Computed values

Q: What does rev-vdW-DF2//r2SCAN+rVV10 give for the reaction O-H* + HfCl4 → O-HfCl3* + HCl on hydroxylated monoclinic HfO2(-111), with 2.3 terminal OH and 2.3 bridging OH per nm² (1.31 nm² cell) (remark: not checked against measurements)?
A: The reaction energy before product desorption, relative to the separated reactants is -1.97 eV, the energy of the separated products relative to the separated reactants is -1.37 eV and the energy of desorption of the volatile product is 0.61 eV.

Task: estimate the transition-state theory on r2SCAN+rVV10 result for the reaction Hf(MeCp)2Me(OMe) → C14H19HfO* + H* (by C-H scission; Hf(MeCp)2Me(OMe) = methoxo(methyl)bis(methylcyclopentadienyl)hafnium) at a full inhibitor layer of ethanol (bound by EtOH → C2H5O* + ½ H2; 6.7 per nm²) on bare W(110) (1.48 nm² cell, gas at 10 Pa) (remark: not checked against measurements; a product has no bond to the surface, and might desorb; an unconfirmed saddle; its electronic state is in doubt; the inhibitors move aside, over an unknown barrier; with estimated vibrations).
Answer: common logarithm of the rate coefficient for the reverse process (per second) at 250 °C -0.4

Q: What does HSE06 on r2SCAN geometries give for an O atom (bonded to 2 In, 1 Ga and 1 Zn at 1.91 to 2.39 Å) in InGaZnO₄ (amorphous, low density, 4.75 g/cm³) (quenched structure 5, no defects) (remark: such values missed their lab check; a learned potential made the glass)?
A: The ¹⁷O quadrupolar coupling constant C_Q is -2.86 MHz.

Q: What does r2SCAN ΔSCF on r2SCAN+rVV10 geometries give for an Al atom (bonded to 2 C and Cl, and to O of the surface) of intact adsorbed AlMe2Cl on dried amorphous SiO2, with strained, exposed Si and 1.4 free OH per nm² (coverage 0.69 per nm²) (remark: not checked against measurements; one small patch, and a learned potential made the glass; the surface is metastable, as it has a lower form; at best metastable, as a reacted form is lower)?
A: The Al 2p3/2 binding energy shift relative to Al bonded to 2 C and Cl in gas-phase AlMe2Cl is -0.68 eV, the initial-state part of the Al 2p3/2 shift (relative to Al bonded to 2 C and Cl in gaseous AlMe2Cl) is 0.17 eV and the final-state (screening) part of the Al 2p3/2 shift (relative to Al bonded to 2 C and Cl in gaseous AlMe2Cl) is -0.85 eV.

Task: estimate the hybrid DFT (HSE06) result for a Cr interstitial defect in GaP (gallium(III) phosphide) (remark: a lower state may be missing; less sure for a partly filled d or f shell; a charge may not be stable; this method missed its lab check).
Answer: (1+/2+) charge transition level above the VBM 0.01 eV and (1+/2+) charge transition level below the CBM 2.25 eV

Q: What does DFT (LDA) give for tetragonal (P42/nmc) ZrO2 with Sr on 6.25% of the cation sites and compensating vacancies on 3.12% of the O sites (clamped to the polar phase's (111) plane at +2% biaxial strain, in its own lowest orientation, one quasi-random Zr30Sr2O62 cell) (remark: not checked against measurements)?
A: The one third of the trace of the optical dielectric tensor is 5.38.

Task: estimate the DFT (LDA) result for polar orthorhombic (Pca21) ZrO2 with Al on 6.25% of the cation sites and compensating vacancies on 1.56% of the O sites ((111) film at 0% biaxial strain, one quasi-random Zr30Al2O63 cell, single domain, axis 1 the long one and 3 along the polarization as counted from fluorite) (remark: not checked against measurements).
Answer: elastic constant C44 68 GPa, elastic constant C55 52 GPa and elastic constant C66 100 GPa

Task: estimate the RPBE result for a B interstitial defect in TiSi (titanium monosilicide) [Pnma] (remark: not checked against measurements).
Answer: defect formation energy relative to the lowest-energy B site at the Ti-rich limit where a native defect becomes spontaneous 2.77 eV, defect formation energy relative to the lowest-energy B site at the Si-rich limit where a native defect becomes spontaneous 0.30 eV and formation energy relative to the most stable B site, at the midpoint of the chemical potential range 1.17 eV

Task: estimate the rev-vdW-DF2 result for the elementary step CHCC* + * → CH* + C2* on Ru(101̄5).
Answer: breaking C–C bond length in the transition state 2.01 Å, magnitude of the TS imaginary frequency with the slab atoms held fixed 70 1/cm, transition-state net Bader charge of the adsorbate -1.20 e and ΔZPE‡ (forward) -0.06 eV

Q: What does r2SCAN ΔSCF on HSE06 geometries give for a Si atom (bonded to 1 H at 1.46 Å and 3 O at 1.60 to 1.63 Å; 4.3 Å into the amorphous SiO2 from the interface) in a stack of SiO₂/Si₀.₇₅Ge₀.₂₅(110) strained to Si (remark: atoms' shifts narrowly missed their lab check; one small model of the interface; the frozen core made Si's shifts 12% too large in test molecules; includes this model's interface dipole)?
A: The Si 2p core-level shift with respect to the mean binding energy in the Si₀.₇₅Ge₀.₂₅ interior is 3.22 eV.

Q: What does DFT (r2SCAN) give for an H atom (neighbours In at 1.86 Å (which has 4 O), Zn at 1.87 Å (3 O), Ga at 2.19 Å (3 O); nearest O at 2.68 and 2.73 Å) at an O vacancy holding one H (charge 0; as H on metal; the missing O was bonded to 2 In and 1 Ga; nearest metals Zn at 1.7 Å, Ga at 1.9 Å, In at 2.4 Å, In at 2.5 Å and In at 3.8 Å) in non-crystalline In–Ga–Zn oxide with [In]:[Ga]:[Zn] = 1:2:1 (remark: not checked against measurements; a learned potential made the glass; it may ionize in a larger cell; this form is never the stable one in HSE06)?
A: The ¹H a_iso is 50.7 MHz, the principal value of A(¹H) with the smallest magnitude is 38.8 MHz, the intermediate-magnitude principal value of the ¹H hyperfine tensor is 39.7 MHz and the largest-magnitude principal value of the ¹H hyperfine tensor is 73.4 MHz.

Task: estimate the RPBE//rev-vdW-DF2 result for the reaction 2 Zn(C2H5)2(g) + MoO2I2(g) → Mo(s) + 2 Zn(C2H5)I(g) + C2H4(g) + 2 CO(g) + 3 H2(g) (remark: this method missed its lab check, putting depositions too far uphill).
Answer: electronic energy change of the reaction, ΔE 3.05 eV, thermodynamic driving force as ΔG of reaction at 200 °C, each gas at 1 bar -0.81 eV, thermodynamic driving force as ΔG of reaction at 300 °C, each gas at 1 bar -1.47 eV and thermodynamic driving force as ΔG of reaction at 400 °C, each gas at 1 bar -2.13 eV